At the HSE06-D3(BJ)//r2SCAN+rVV10 level, the reaction HfBr3* + F* + SiBr4(g) → HfBr4* + SiFBr3(g) at a top Hf atom (originally bonded to 6 F; already out on the surface, 6.3 Å from its lattice site) on fluorinated monoclinic HfO2(-111), with 18.3 F per nm² (in a rebuilt form of the surface, 1.31 nm² cell) (remark: not checked against measurements; a state may be metastable; the surface has many rebuilt forms, and lower ones may exist; the surface is metastable, as it has a lower form) shows a reaction energy ΔE for taking up the ligand of -0.07 eV. According to rev-vdW-DF2//r2SCAN+rVV10, the reaction Zr(HCOO)* + F* + HCOOH(g) → Zr(HCOO)2* + HF(g) at the added Zr atom (originally bonded to 6 F) on β-ZrF4(100) bearing one additional ZrF4 unit (simulation cell with a 1.54 nm² cross-section parallel to the surface) (remark: not checked against measurements) has a reaction energy ΔE for taking up the ligand of -0.38 eV. According to rev-vdW-DF2//r2SCAN+rVV10, the reaction Zr(N2H4)* + N2H4(g) → Zr(N2H4)2* at the added Zr atom (originally bonded to 6 F) on β-ZrF4(100) bearing one additional ZrF4 unit (simulation cell with a 1.54 nm² cross-section parallel to the surface) (remark: not checked against measurements; a state may be metastable) has a reaction energy ΔE for taking up the ligand of -1.30 eV. At the r2SCAN+rVV10 level, the reaction Pb(CH3)* + F* + CH4(g) → Pb(CH3)2* + HF(g) at a top Pb atom (originally bonded to 7 F) on β-PbF2(111) slab (simulation cell with a 1.35 nm² cross-section parallel to the surface) (remark: not checked against measurements; may include a rearrangement of the surface) shows a reaction energy ΔE for taking up the ligand of 2.68 eV. At the r2SCAN+rVV10 level, the reaction Zn(acnac)* + F* + Hacnac(g) → Zn(acnac)2* + HF(g) (acnac = 4-iminopent-2-en-2-olate) at a top Zn atom (originally bonded to 4 F and 1 O) on fluorinated wurtzite ZnO(10-10), with 11.9 F per nm² (1.34 nm² cell) (remark: not checked against measurements; the surface is metastable, as it has a lower form) shows a reaction energy ΔE for taking up the ligand of -0.57 eV. According to rev-vdW-DF2//r2SCAN+rVV10, the reaction Ca* + F* + Zn(C2H5)2(g) → Ca(C2H5)* + ZnF(C2H5)(g) at a top Ca atom (originally bonded to 7 F) on CaF2(111) facet (simulation cell with a 1.52 nm² cross-section parallel to the surface) (remark: not checked against measurements) has a reaction energy ΔE for taking up the ligand of 2.03 eV. According to rev-vdW-DF2//r2SCAN+rVV10, the reaction Ba(Me2amd)* + F* + H(Me2amd)(g) → Ba(Me2amd)2* + HF(g) (Me2amd = N,N'-dimethylacetamidinate) at a top Ba atom (originally bonded to 7 F) on BaF2(111) (1.48 nm² cell) (remark: not checked against measurements) has a reaction energy ΔE for taking up the ligand of 1.21 eV. According to ωB97M-V//r2SCAN+rVV10, the reaction Al(acac)* + F* + Hacac(g) → Al(acac)2* + HF(g) at a top Al atom (originally bonded to 3 F and 3 O) on fluorinated α-Al2O3 (0001) surface with an F coverage of 10.2 nm⁻² (reconstructed surface, 1.37 nm² cell) (remark: not checked against measurements; crowded by its periodic images; the surface has many rebuilt forms, and lower ones may exist) has a reaction energy ΔE for taking up the ligand of -0.63 eV.